With HSE06, we obtain for a neutral Pd-on-Ir antisite in Ti3Ir2Pd (P4/mmm) (24-atom cell, from the pure elements) (remark: doubtful: it includes the strain energy of another functional's geometry) a defect formation energy of 0.77 eV. Calculations on a neutral H interstitial in BaSrMg4 (F-43m) (24-atom cell, from the pure elements) with SCAN+rVV10 (remark: doubtful: it includes the strain energy of another functional's geometry) yield a defect formation energy of -0.46 eV. Calculations on a neutral S-on-Ni antisite defect in tetragonal FeCoNi₄S₈ (I-4m2, #119) (28-atom cell, from the pure elements) with r2SCAN yield a defect formation energy of 3.31 eV. With PBEsol, we obtain for a neutral vacant P site in orthorhombic B₄PAs₂Sb (Pmm2, #25) (32-atom cell, from the pure elements) a defect formation energy of 5.73 eV. Calculations on a neutral vacant Ni site in trigonal Ti₃Pt₂NiSi₃ (P3m1, #156) (36-atom cell, from the pure elements) with r2SCAN yield a defect formation energy of 2.61 eV. Calculations on a neutral Co vacancy (next to 7 Al, 6 Co and 1 Nb) in NbCo6Al5 (Cmmm) (36-atom cell, from the pure elements) with MACE-MPA-0 (machine-learned potential) yield a defect formation energy of 1.19 eV. Calculations on a neutral vacant Ti site (site 1 of 2) in rhombohedral Ba₃Ti₄O₉ (R-3m, #166) (32-atom cell, from the pure elements) with PBEsol yield a defect formation energy of 2.22 eV. Calculations on a neutral Ti-on-Sc antisite defect (next to 4 Ti and 8 Zr) in tetragonal Sc₂HfZr₄Ti (P4/mmm, #123) (32-atom cell, from the pure elements) with HSE06 (remark: doubtful: it includes the strain energy of another functional's geometry) yield a defect formation energy of -0.02 eV. Calculations on a neutral F interstitial in Ba2ZrTiO6 (Fm-3m) (30-atom cell, from the pure elements) with r2SCAN yield a defect formation energy of 0.45 eV. With BLYP, we obtain for the neutral H self-interstitial in cubic Rb₂KCoH₆ (Fm-3m, #225) (40-atom cell, from the pure elements) (remark: doubtful: it includes the strain energy of another functional's geometry) a defect formation energy of 1.62 eV. With TM, we obtain for a neutral Mo-on-W antisite defect (next to 6 Se) in orthorhombic W₃MoSe₆Te₂ (Imm2, #44) (24-atom cell, from the pure elements) (remark: doubtful: it includes the strain energy of another functional's geometry) a defect formation energy of -0.41 eV. With PBEsol, we obtain for a neutral As-on-Ga antisite defect (site 2 of 4) in monoclinic In₂Ga₄As₅Sb (Pm, #6) (24-atom cell, from the pure elements) a defect formation energy of 1.70 eV.